Calculated properties

Formula & Space group & Theory & Energy width of the spin-wave spectrum [meV] \\
\hline
AgPdIrO6 & P-31c, #163 & r2SCAN & 53 \\